Calculated properties

crystal & space group & system & functional & remark & energy of formation [eV] \\
\hline
Lu$_2$O$_4$Zn & C2/m, #12 & neutral O-site vacancy (site 2 of 4), 28-atom supercell, elemental reference states & r²SCAN & - & 5.4 \\
NSi$_3$Ti$_5$ & P6$_3$/mcm, #193 & neutral N-on-Si antisite defect, 36-atom supercell, elemental reference states & MACE-MPA-0 (machine-learned potential) & - & 0.9 \\
AlN$_2$Sc & Pm, #6 & neutral N-site vacancy (site 1 of 8), 32-atom supercell, elemental reference states & PBEsol & - & 4.6 \\
RhTe$_2$Y$_6$ & P31m, #157 & neutral Rh self-interstitial, 27-atom supercell, elemental reference states & PET-MAD-S 1.6 (machine-learned potential) & - & 0.3 \\
AgMnSnSe4 & Imma & neutral Se vacancy (next to 1 Ag, 1 Mn and 2 Sn), 28-atom cell, from the pure elements & HSE06 & doubtful: it includes the strain energy of another functional's geometry & 1.2 \\
Mo$_2$S$_8$TiW & Imm2, #44 & neutral S-on-Mo antisite defect, 24-atom supercell, elemental reference states & r²SCAN & doubtful: it includes the strain energy of another functional's geometry & 6.2 \\
MnNi2Zn & Fm-3m & neutral Ni-on-Mn antisite, 32-atom cell, from the pure elements & PBEsol & - & 0.1 \\
TiW & Pmmn, #59 & neutral W-site vacancy (next to 4 Ti and 4 W), supercell size: 32 atoms, chemical potential limit: Ti-rich & OFR2 & doubtful: it includes the strain energy of another functional's geometry & 2.5 \\
NbP$_2$Si$_2$Ta & P4mm, #99 & neutral Si-site vacancy, 24-atom supercell, elemental reference states & r²SCAN & - & 1.7 \\
Mo3ReS4Se4 & Imm2 & neutral Mo vacancy (next to 3 S and 3 Se), 24-atom cell, from the pure elements & r2SCAN+rVV10 & - & 5.5 \\
Ag$_9$Bi$_2$Y & C2/m, #12 & neutral Ag-site vacancy (site 1 of 3), 36-atom supercell, elemental reference states & PET-OMAD-S (machine-learned potential) & - & 0.3 \\
CuGa4Al & I4/mcm & neutral Cu vacancy, 24-atom cell, from the pure elements & BEEF-vdW & doubtful: it includes the strain energy of another functional's geometry & 0.2 \\
La$_2$Ru$_5$Si$_4$ & Fmmm, #69 & neutral H at an interstitial site, 33-atom supercell, elemental reference states & PET-OMat-S (machine-learned potential) & - & -0.4 \\
Ba3ScZr2O9 & P-3m1 & neutral O vacancy (next to 2 Zr), 30-atom cell, from the pure elements & r²SCAN & doubtful: it includes the strain energy of another functional's geometry & 0.6 \\
MoP$_2$Pd & P6$_3$/mmc, #194 & neutral P-site vacancy, 32-atom supercell, elemental reference states & MS0 & doubtful: it includes the strain energy of another functional's geometry & 1.7 \\
Cd7HgS6Te2 & P3m1 & neutral Cd vacancy (site 4 of 7), 48-atom cell, from the pure elements & PBEsol & - & 1.5 \\
S$_7$SeSn$_3$Ta & P3m1, #156 & neutral Se-on-Sn antisite defect (site 3 of 3), 36-atom supercell, elemental reference states & r2SCAN+D3(BJ)-ATM & - & 2.6 \\
O$_8$Si$_3$Ti & P3, #143 & neutral Si self-interstitial, 36-atom supercell, elemental reference states & HSE06 & - & 3.5 \\
I$_5$KNa$_4$ & Immm, #71 & neutral I-site vacancy (site 2 of 3), 30-atom supercell, elemental reference states & SOGGA & - & 3.6 \\
NbS$_8$Ta$_2$W & Pmm2, #25 & neutral W-on-Ta antisite defect (site 1 of 2), 24-atom supercell, elemental reference states & PET-OMat-S (machine-learned potential) & doubtful: it includes the strain energy of another functional's geometry & 0.7 \\
In4Al2P3As3 & Pmm2 & neutral In vacancy (site 4 of 4), 24-atom cell, from the pure elements & HSE06 & doubtful: it includes the strain energy of another functional's geometry & 3.3 \\
Br$_3$CdCs & P6$_3$/mmc, #194 & neutral Cd-site vacancy, 30-atom supercell, elemental reference states & HSE06 & doubtful: it includes the strain energy of another functional's geometry & 5.5 \\
hexagonal Ti$_2$AlO & P6$_3$/mmc & neutral O vacancy, 32-atom simulation cell, with respect to the elemental phases & PBEsol & - & 5.3 \\
FeNb$_{14}$W & P4/mmm, #123 & neutral Nb-site vacancy (site 5 of 5), 32-atom supercell, elemental reference states & PET-OMat-S (machine-learned potential) & - & 3.0 \\